Calculations on LaCmCl6 (P-6) with r²SCAN+rVV10 yield a formation energy of -2.7 eV/atom.